First-principles data

| Crystal | Symmetry | System | Functional | Remark | Vertical optical transition energy for hole ionization at q = +2 [eV] |
|---|---|---|---|---|---|
| monoclinic HfO2 | P21/c | Au on Hf's site, net spin 1 μB at charge +2 and 0 μB at charge +1 | DD-r2SCAN | the host also self-traps holes; such values missed their lab check | 2.00 |